DFT results

At the LAK on r2SCAN geometries level, MgZnO₂ in space group Pmc2₁ with 3.12% Mo substitution on the Zn sublattice, 6.6×10²⁰ cm⁻³ (ordered alloy, periodic array of neutral dopants, at the undoped r2SCAN lattice, site symmetry 1, no spin-orbit coupling) (remark: the same calculation in HSE06 missed its lab check; another form is close in energy, and other methods may prefer it) shows a Burstein–Moss shift ΔEBM (undoped host, rigid bands, same electron concentration) of 0.746 eV, an electron effective mass from the plasma frequency (undoped host, rigid bands, same n) of 0.441 m_0 and an unscreened plasma energy of the undoped host in the rigid-band approximation at the same electron concentration of 1.44 eV.
At the HSE06 ΔSCF level, a Si atom (bonded to 1 H at 1.72 Å and 4 Si at 2.33 to 2.53 Å; bonded to the added H; 7.4 Å into the Si from the Si/SiO2 interface at the channel's upper face) at interstitial H (charge -1; 7.4 Å into the Si from the Si/SiO2 interface at the channel's lower face) in a stack of ZrO₂/SiO₂/Si(001) (remark: atoms' shifts narrowly missed their lab check; one small model of the interface; the frozen core made Si's shifts 12% too large in test molecules) shows a Si 2p CLS vs. the same atom with the defect absent of -0.45 eV.
At the DFT (r2SCAN) level, an In atom (bonded to 5 O; 3.57 Å from the defect) at an O vacancy holding one H (charge +1; as H on metal; the missing O was bonded to 1 In and 2 Ga; nearest metals Ga at 1.9 Å, In at 2.3 Å, Ga at 2.8 Å, In at 3.5 Å and In at 3.6 Å) in amorphous InGaO_x (In/Ga = 1/1) (remark: not checked against measurements; a learned potential made the glass; without the cell's charged background, about 0.2 eV higher per unit of positive charge; with the core hole its sign may differ) shows an In 1s binding energy shift without final-state effects, relative to the In average in the defect-free film of -0.09 eV and a ΔEB(In 1s, initial state) with respect to the same site in the defect-free cell of -0.07 eV.
At the DD-PBE0 on HSE06 geometries level, a defect pair of a substitutional Au dopant and a substitutional In dopant (Au_Si–In_Si) in diamond cubic silicon (space group Fd3̄m) (charge +1, spin 1/2, about Cs symmetry, nucleus: Si with 3 Si at 2.33 to 2.35 Å and 1 In at 2.54 Å, 6.27 Å from the atom with the most spin) (remark: the isotropic part lacks core polarization) shows an A_iso(²⁹Si) of -11.9 MHz and a ²⁹Si anisotropic hyperfine parameter b (with A∥ = a + 2b) of -7.06 MHz.
According to RPBE//r2SCAN+rVV10, the reaction C2H5* → H* + C2H4(g) (β-hydride elimination; the group's β H atom goes to a surface Sb atom that is bonded to its site) at two bonded surface atoms (Al-C2H5 and bare Sb) on otherwise clean AlSb(110) surface (1.61 nm² cell) (remark: not checked against measurements) has a barrier height of 1.89 eV, a reverse barrier from the adsorbed products of 0.47 eV and an effective energy barrier including the desorption step (largest climb from any state to any later state) of 1.89 eV.
According to DFT (r2SCAN), an O atom (bonded to 5 Zn; 2.97 Å from the defect) at an O vacancy (charge +2; the missing O was bonded to 1 In and 2 Zn; nearest metals Zn at 2.2 Å, In at 2.2 Å, Zn at 2.2 Å, Zn at 2.5 Å and Zn at 2.8 Å) in amorphous InZnO_x (In/Zn = 1/3) (remark: such values missed their lab check; a learned potential made the glass) has an oxygen-17 quadrupolar coupling C_Q of -1.82 MHz and an EFG asymmetry parameter η of 0.26.
At the ωB97M-V/SMD//B3LYP-D4 level, the second transition state in the aqueous cleavage of the Si-N bond of Si(OPO(OH)2)(OH)2-NHSiH3 (a cluster model of nitride in phosphoric acid) by OH⁻ with N(CH3)4⁺ (3 further explicit waters, etchant at 1 mol/L, its parts already together, associative path; at this point: Si-N breaks) shows a WBI of the Si–N bond to the leaving group of 0.18, an IAO charge on the central Si atom of 1.88 e and a leaving N atom charge (IAO) of -0.98 e.
According to PBEsol ΔSCF on r2SCAN geometries, a defect pair of C incorporated on the As sublattice and Sn incorporated on the Ga sublattice (C_As–Sn_Ga) in ZB gallium arsenide (charge 0, atom: C with 3 Ga at 2.06 Å and 1 Sn at 2.21 Å, part of the defect) (remark: such values missed their lab check; one k-point can split like atoms by about 0.3 eV) has a C 1s binding energy minus that of carbon substituting for arsenic in charge state -1 of 0.47 eV.
According to PBEsol on r2SCAN geometries, the recoil ejection of O from the surface of ruthenium (101̄0) (clean starting surface, added oxygen coverage 17.4 nm⁻²) (kick along the outward normal to the O atom, which has 2 O-Ru bonds to the surface and is outermost, 0.92 nm² cell at 0 K) (remark: the same calculation in r2SCAN missed its lab check on differences between elements' cohesive energies) has a neutral O removal energy at frozen geometry of 6.73 eV.
At the DFT (r2SCAN) level, InGaZnO₄:V (R3m, 11.1% substitution on the In site, [V] = 1.4×10²¹ cm⁻³) (crystal with Ga and Zn in separate layers, periodic array of neutral dopants, at the undoped r2SCAN lattice, site symmetry m, no spin-orbit coupling) (remark: not checked against measurements; another form is close in energy, and other methods may prefer it; the relaxation didn't fully converge) shows a conduction-band velocity normalised to the undoped value, after correction for supercell folding, at the energy to which one electron per dopant would fill the band of 0.95, a conduction-band unfolding weight at the nominal Fermi energy for one electron per impurity of 93 %, a V character of the conduction band at the Fermi level corresponding to one electron per dopant of 4.0 % and a host CB weight on the substitution site before doping (at EF for one electron per dopant) of 3.0 %.
At the rev-vdW-DF2 level, the band of the bend of OH bonded to two Hf (mixed with the antisymmetric Mo-O stretch of O bonded to Hf and Mo; the 3rd highest in wavenumber of 4 such; one mode per cell) at the reacting site before the step O-H* + O-MoO2Cl* → (O)2MoO2* + HCl (earlier: MoO2Cl2 binds at O-H and loses Cl as HCl) on hydroxylated (1̄11)-oriented monoclinic HfO₂ surface with 2.3 × 10¹⁴ terminal and 2.3 × 10¹⁴ bridging OH per cm² (1.3 nm² cell) (remark: such values missed their lab check in r2SCAN+rVV10; other bonds also changed, which the equation doesn't show) shows a wave number (harmonic) of 856 cm-1.
According to rev-vdW-DF2//r2SCAN+rVV10, the etch step *Al + *OH + HCl(g) + H2O(g) → *Al-Cl + H2O(g) + H2O(g) (HCl turning OH into H2O, with H2O as the proton's relay) on OH- and H-covered (101̄0) face of AlN (one OH on each topmost aluminum, one H on each topmost nitrogen) (0.93 nm² cell) (remark: not checked against measurements; the surface is metastable, as it has a lower form) has an energy change on co-adsorbing the two unreacted molecules (negative means bound) of -0.96 eV, a relative energy of the separated products (separated reactants = 0) of -0.17 eV, a final-state energy relative to the separated reactants (products still adsorbed) of -1.10 eV and an energy cost of releasing both volatile products from the surface into the gas phase of 0.93 eV.
According to HSE06 on r2SCAN geometries, interstitial O at the core of the 90° Shockley partial dislocation with B core atoms in cubic BAs (boron arsenide) (space group F4̄3m) (Burgers vector 1/6⟨112⟩, line along ⟨110⟩, glide plane (111), core structure: glide set, with the double-period reconstruction, one defect per 13.5 Å of line) (remark: the same calculation in r2SCAN missed its lab check in Si) has a defect–dislocation interaction energy at defect charge q = 0, with attraction counted as positive of 2.34 eV.
At the DD-PBE0 on r2SCAN geometries level, an interstitial W atom in amorphous hydrogenated silicon carbonitride, a-SiCN:H, containing 21 at.% H (charge +3, Fermi level at mid-gap, mean over cells' lowest sites) (remark: not checked against measurements; the glass is a bond-switching model; the guest binds to a flaw of the glass in some cells; the glass settled further in some cells) shows a dissolution energy with respect to a free W atom of -3.23 eV.
At the B3LYP-D4/C-PCM level, SiF₃-OAl(OH)₂(H₂O)(aq) (before any attack on the bond shown by the dash) shows an interatomic distance r(Si-O) for the bond to the departing group of 1.558 Å.
At the HSE06+D3(BJ) level, an S vacancy with added H near the interface of amorphous Al₂O₃ on monolayer MoS₂ (1.5 Å into the monolayer MoS2 from interface 1) (remark: one site in one model; one charge is only metastable; this method missed its lab check) shows an energy separation from the monolayer MoS₂ VBM up to the (-1/-2) transition level of 2.43 eV.
According to RPBE, antimony solute at the Σ9 (114)[11̄0] coincidence-site-lattice symmetric tilt boundary in bcc molybdenum (one solute atom per 0.84 nm²) (remark: only its sign in r2SCAN was checked against measurements) has a Rice-Wang ΔW_sep per solute, most favorable free-surface site on either side of the fracture (< 0 embrittling) of -2.31 eV.
At the r2SCAN+rVV10 level, a top Ga atom (originally bonded to 5 F) carrying 3 OiPr (the surface has 3 F fewer) on GaF3(01-12) at its fivefold site (2.01 nm² cell) (remark: a state is an ion pair, not a neutral adsorbed molecule; a state may be metastable) shows a Ga Bader charge of 2.02 e, a total Bader charge on the ligands of -1.64 e, a Ga atom outward displacement of 2.41 Å and a residual coordination number of the Ga atom to the surface of 0.
At the hybrid DFT (HSE06) level, a defect pair of F incorporated on the O sublattice and N incorporated on the O sublattice (F_O–N_O) in α-alumina (charge +1, spin 1/2, about C1 symmetry, nucleus: Al with 4 O at 1.78 to 1.94 Å and 1 N at 1.88 Å, 1.88 Å from the atom with the most spin) shows a ²⁷Al quadrupolar coupling constant of 7.85 MHz, an EFG asymmetry parameter η of 0.88, a spin-up minus spin-down electron count in the atom's Voronoi cell of 0.000 electrons, a s contribution to the site's PAW-sphere spin magnetisation of -0.003 electrons, a l = 1 component of the spin population in the atom's PAW sphere of -0.004 electrons and an integrated d spin density inside the atomic PAW sphere of 0.002 electrons.
According to r2SCAN+rVV10 on rev-vdW-DF2 geometries, an ordered monolayer of the thiol C12H26S (R-SH → RS* + ½ H2, R = dodecyl) on pristine Nb(110) (5.21 molecules per nm², 2 per cell) (remark: not checked against measurements) has a reaction energy per molecule relative to the uncoated surface and gas-phase molecules (negative = favorable) of -3.71 eV and a φ (uncoated substrate) of 4.68 eV.
At the HSE06-D3(BJ)//r2SCAN+rVV10 level, the etch step (*N)2(*NH)SiCl + HCl(g) → (*N)(*NH)SiCl2 + *NH (HCl breaking the Si-N back bond (to *N)) on (0001)-oriented β-Si₃N₄ capped with Cl and NH at respective areal densities of 6.0 and 6.0 per nm² (1.50 nm² cell) (remark: r2SCAN+rVV10 missed its lab check on barriers; a higher saddle may lie on the way; the product is barely a minimum; the saddle covers only a later part of the step; the saddle covers only part of the step; the saddle may be that of another motion) shows a reverse barrier of 0.01 eV.
According to DFT (r2SCAN), a Ga atom (bonded to 4 O at 1.79 to 1.91 Å) in amorphous 3:2:1 indium-gallium-zinc oxide (defect-free, quenched sample 7) (remark: such values missed their lab check; a learned potential made the glass; the sign means little, as η is near 1) has a nuclear quadrupole coupling constant C_Q of ⁷¹Ga of 22.7 MHz and an EFG asymmetry parameter η of 1.
At the DFT-LDA level, the tetragonal polymorph of Hf₀.₅Zr₀.₅O₂ (P42/nmc) with 6.25% of its cation sites taken by Ba and 12.5% by Nb (stress-free, one quasi-random Hf13Zr13Nb4Ba2O64 cell) (remark: not checked against measurements; the tetragonal cell is distorted, and is tetragonal only on average; the cell is held, and may deform if free) shows a mean high-frequency relative permittivity of 5.42.
According to r2SCAN ΔSCF, an O atom (bonded to 2 Si at 1.62 to 1.65 Å with an angle of 141°; 1.9 Å from the defect's centre; 3.3 Å into the amorphous SiO2 from the electrode's outer plane) at an O vacancy (1.7 Å into the amorphous SiO2 from the electrode's outer plane) in a stack of amorphous SiO2 between W(110) electrodes with 1.8 more O per nm² (remark: atoms' shifts narrowly missed their lab check; one small model of the interface; the stack has a lower, rebuilt form; the shift's zero is unsure by a few tenths of an eV) has a ΔEB(O 1s) relative to the mean EB 3 to 5.5 Å from the metal in amorphous SiO₂ without the defect of -0.68 eV.